Simulation summary

Task: estimate the r²SCAN+rVV10 result for Sr2ScGaO5 (space group #46).
Answer: net magnetic moment μ 0.00 μ_B/atom

Task: estimate the r2SCAN result for the (11-20) facet of Hf6CoGa2 (space group #189) (remark: on the first side of (11−20), with the saddle 0.37 eV below the gas).
Answer: ΔE‡_diss from H2(g) (r²SCAN) 0 eV

Task: estimate the r²SCAN+rVV10 result for (H3O)4HfOsF12 (space group P-1).
Answer: shear modulus 10 GPa and elastic modulus (E) 24 GPa

Q: What does r2SCAN give for a dilute H solute in Hf5TaC4 (space group C2/m)?
A: The enthalpy of solution of H substituting for C is -0.91 eV, the E_sol(H_C) at the solubility limit is 0.12 eV and the H_C defect relaxation volume ΔV_rel is -0.7 Å3.

Q: What does HISS give for beta-carborundum?
A: The theoretical bandgap energy E_g from HISS is 2.75 eV and the offset of the lowest direct gap above the band gap calculated with HISS is 3.70 eV.
In experiments on it, the band gap is 2.4 eV (3C, 300 K).

Q: What does r2SCAN give for La2BiN (space group #129)?
A: The volumetric mass density is 7.45 g/cm^3, the formation energy with respect to competing phases is -45 meV per atom, the cohesion energy is 5.23 eV/atom and the N(E_F) is 0.06 per eV per atom.

Task: estimate the PET-MAD, by classical dynamics at 300 K result for La6FeSn2 (space group #225) (temperature: 1200).
Answer: linear thermal expansivity at room temperature by molecular dynamics using a universal machine-learned force field 13.6 10⁻⁶/K

Q: What does r2SCAN give for the (30-31) facet of GdNi2Zn3 (space group #191)?
A: The vacuum work function is 3.82 eV.

Task: estimate the r2SCAN result for the (110) facet of delta-Ni3Sb (nonmagnetic calculation).
Answer: surface energy per unit area 1.01 J/m²

Task: estimate the RPBE result for the (111) surface of FeCo3 (space group Pm-3m).
Answer: DFT (RPBE) adsorption energy for H* -0.48 eV, RPBE adsorption energy of OH -0.19 eV and DFT-RPBE adsorption energy of atomic hydrogen minus that of OH -0.29 eV

Q: What does r2SCAN give for Ni8Pt (space group #139)?
A: The formation enthalpy is -0.03 eV/atom.

Q: What does r2SCAN give for the (310) facet of Ta11V4 (space group #136)?
A: The vacuum work function is 4.07 eV.

Q: What does r2SCAN give for Sr2ZnSi (space group #11)?
A: The volumetric mass density is 3.78 g/cm^3, the formation energy with respect to competing phases is 30 meV per atom, the cohesion energy is 2.83 eV/atom and the N(E_F) is 0.10 per eV per atom.

Q: What does a search for surface states (r²SCAN+rVV10) give for In3AlSb4 (space group P-43m)?
A: The theoretical intrusion of empty surface bands into the bulk gap is 0.00 eV, the theoretical energy by which filled surface states extend into the bandgap is 0.00 eV and the theoretical total extent of surface states into the band gap is 0.00 eV.

Q: What does r2SCAN give for the (110) surface of Al2Si2O7 (space group C2/m)?
A: The surface energy per unit area is 0.75 J/m².

Task: estimate the r²SCAN, against HSE06's band edges result for Na on Sr's site in SrGa2O4 (space group P21/c).
Answer: acceptor charge transition level referenced to the VBM 1.66 eV and ionisation energy of the defect's deepest level with respect to the closer band edge 1.66 eV

Task: estimate the r²SCAN+U result for nickel metasilicate (NiSiO3) (space group #15).
Answer: volumetric mass density 4.17 g/cm^3 and formation energy with respect to competing phases 22 meV per atom

Q: What does RPBE give for the (111) facet of vasilite (Pd16S7) (remark: on the Pd side of (111), O next to Pd, H to S)?
A: The RPBE energy barrier for dissociative chemisorption of H2O(g) is 0.57 eV, the DFT-RPBE H2O dissociation barrier relative to the adsorbed molecule is 1.08 eV and the DFT-RPBE transition state energy for dissociative chemisorption of H2O is 0.572 eV.

Q: What does r²SCAN+U give for the (121) facet of LaSm3Fe4O12 (space group #6)?
A: The surface energy per unit area is 1.31 J/m².

Q: What does r²SCAN+rVV10 give for Ge5SbTe7 (space group #8)?
A: The net magnetic moment μ is 0.00 μ_B/atom.

Q: What does r2SCAN give for Mn15Ni16Sn (space group #225)?
A: The bulk modulus B_0 is 148 GPa.

Q: What does r2SCAN give for Sr4Hf3TiO12 (space group P-1)?
A: The clamped-ion permittivity ε_∞ computed with the r2SCAN functional is 4.41.

Task: estimate the RPBE result for the (11-20) surface of In2Bi (space group P63/mmc) (remark: relaxed again to a volume 10% larger than its try's).
Answer: DFT (RPBE) adsorption energy for H* 0.71 eV, RPBE adsorption energy of OH 0.25 eV and DFT-RPBE adsorption energy of atomic hydrogen minus that of OH 0.46 eV

Task: estimate the r2SCAN result for a neutral Nb monovacancy (V_Nb) in Nb5Ga4 (space group #193).
Answer: ΔM_tot per vacancy 0.00 μB

Task: estimate the r2SCAN result for CuGaOSe (space group #14).
Answer: volume per atom 17.6 A^3/atom

Task: estimate the r2SCAN result for NaBa2InO4 (space group #123).
Answer: formation enthalpy -2.14 eV/atom

Task: estimate the r2SCAN result for a neutral S monovacancy (V_S) in dirubidium tetrathiomolybdate (Rb2MoS4) (space group #62).
Answer: ΔM_tot per vacancy 0.00 μB

Q: What does r2SCAN give for a neutral Se vacancy in AgAlSnSe4 (space group I-4) (Se-rich)?
A: The E_form is 2.02 eV.

Q: What does r²SCANh give for Mg16Sn15SiO48 (space group R3)?
A: The theoretical band gap including spin-orbit coupling is 4.43 eV, the volumetric mass density is 5.58 g/cm^3 and the formation energy with respect to competing phases is 31 meV per atom.

Q: What does r2SCAN give for HgCd3 (space group #194)?
A: The volume per atom is 22.4 A^3/atom.

Q: What does r²SCAN+rVV10 give for RuIn3 (space group #136)?
A: The volume per atom is 22.2 A^3/atom.

Task: estimate the r2SCAN result for CaPd6In6 (space group Immm).
Answer: net magnetic moment μ 0.00 μ_B/atom